First-principles data

Si(100)-(2×1) with two H atoms per dimer, one at each end, surface Si atom (bonded to 3 Si, and to Hf of the adsorbate; 0.2 Å above the adsorbate-free surface's top heavy atom) beside the adsorbed product of the step Si-H* + Hf(NEtMe)4 → Si-Hf(NEtMe)3* + HNEtMe, coverage = 0.85/nm2 by r²SCAN ΔSCF on r²SCAN+rVV10 geometries (remark: its lab check passed, but had no case like this; the product may have lower forms) → silicon 2p3/2 ionisation energy referred to the adsorbate-free surface's vacuum level after calibration against a single measured line 103.51 eV, XPS chemical shift of Si 2p3/2 from the substrate component -0.34 eV, initial-state component of the Si 2p3/2 binding energy shift with respect to the substrate line -0.39 eV, final-state (screening) contribution to the Si 2p3/2 binding energy shift from the substrate line 0.05 eV
(101) face of alpha-cristobalite SiO2 carrying 4.9 hydroxyls per square nanometre as single silanols, Si atom (in C2H8NSi; bonded to 2 H and N, and to O of the surface) of the adsorbed product of the step O-SiH(NMe2)2* → O-SiH2(NMe2)* + MeN=CH2 (earlier: SiH(NMe2)3 binds at O-H and loses NMe2 as HNMe2), coverage = 0.61/nm2 by r²SCAN ΔSCF on r²SCAN+rVV10 geometries (remark: its lab check passed, but had no case like this; the product may have lower forms) → silicon 2p3/2 ionisation energy referred to the adsorbate-free surface's vacuum level after calibration against a single measured line 107.55 eV, XPS chemical shift of Si 2p3/2 from the substrate component -1.09 eV, initial-state component of the Si 2p3/2 binding energy shift with respect to the substrate line -0.98 eV, final-state (screening) contribution to the Si 2p3/2 binding energy shift from the substrate line -0.11 eV
clean CoSi2(111) surface with Si–Co–Si trilayer termination, surface Si atom (bonded to 3 Co and 3 Si, and to N of the adsorbate; 0.1 Å below the adsorbate-free surface's top heavy atom) beside intact adsorbed aniline, coverage = 0.91/nm2 by PBEsol ΔSCF on r²SCAN+rVV10 geometries (remark: its lab check passed, but had no case like this) → Si 2p3/2 binding energy (referenced to the Fermi level, calibrated to one measured line) 99.66 eV, XPS chemical shift of Si 2p3/2 from the substrate component 0.08 eV
β-Si3N4 (10-10) surface without adsorbates by HSE06 ΔSCF on r²SCAN+rVV10 geometries (remark: its lab check passed, but had no case like this) → interior Si 2p3/2 BE (depth ≈ 2 Å, vs. E_vac, one-point calibration to experiment) 107.44 eV, interior N 1s BE (depth ≈ 2 Å, vs. E_vac, one-point calibration to experiment) 403.59 eV
Mo(110)-(2×1) with 0.5 ML of O in threefold hollow sites, Si atom (bonded to 2 H and 2 I) of intact adsorbed SiH2I2, coverage = 0.89/nm2 by RPBE ΔSCF on r²SCAN+rVV10 geometries (remark: its lab check passed, but had no case like this; at best metastable, as a reacted form is lower) → Si 2p3/2 binding energy (referenced to the Fermi level, calibrated to one measured line) 101.29 eV
Ru(0001)-p(2×2)-O (θ = 1/4, hcp sites), Si atom (in C3H9Si; bonded to 3 C, and to O of the surface) of reacted SiHMe3 (split into C3H9Si (on O) and H (on Ru)), coverage = 0.99/nm2 by r²SCAN ΔSCF on r²SCAN+rVV10 geometries (remark: its lab check passed, but had no case like this; other products may be lower) → Si 2p3/2 binding energy (referenced to the Fermi level, calibrated to one measured line) 100.84 eV
bare Si0.5Ge0.5(100), with buckled dimers (p(2×2)), surface Si atom (bonded to 3 Ge, and to Cl of the adsorbate; 0.5 Å below the adsorbate-free surface's top heavy atom) beside reacted HCl (split into Cl (on Si) and H (on Ge)), coverage 0.82 per nm² by r²SCAN ΔSCF on r²SCAN+rVV10 geometries (remark: one random arrangement of the alloy; other products may be lower) → silicon 2p3/2 ionisation energy referred to the adsorbate-free surface's vacuum level after calibration against a single measured line 104.99 eV, XPS chemical shift of Si 2p3/2 from the substrate component 0.78 eV, initial-state component of the Si 2p3/2 binding energy shift with respect to the substrate line 0.60 eV, final-state (screening) contribution to the Si 2p3/2 binding energy shift from the substrate line 0.18 eV
bare Ir(111), Si atom (in Cl2Si; bonded to 2 Cl, and to 3 Ir of the surface) of reacted SiH2Cl2 (split into Cl2Si (on Ir) and 2 × H (on Ir)), coverage 0.98 per nm² by PBEsol ΔSCF on r²SCAN+rVV10 geometries (remark: its lab check passed, but had no case like this; other products may be lower) → Si 2p3/2 binding energy (referenced to the Fermi level, calibrated to one measured line) 100.69 eV
bare NiSi(010), in the setting Pnma, whose b is the shortest axis, surface Si atom (bonded to 4 Ni and Si, and to Si of the adsorbate; 0.1 Å above the adsorbate-free surface's top heavy atom; one of 2 alike) beside reacted SiI4 (split into I2Si (on Ni and Si) and 2 × I (on Ni and Si)), coverage 0.89 per nm² by r²SCAN ΔSCF on r²SCAN+rVV10 geometries (remark: its lab check passed, but had no case like this; the thin slab distorts; the surface is metastable, as it has a lower form; other products may be lower) → Si 2p3/2 binding energy (referenced to the Fermi level, calibrated to one measured line) 99.04 eV, XPS chemical shift of Si 2p3/2 from the substrate component -0.52 eV, initial-state component of the Si 2p3/2 binding energy shift with respect to the substrate line -0.52 eV, final-state (screening) contribution to the Si 2p3/2 binding energy shift from the substrate line 0.00 eV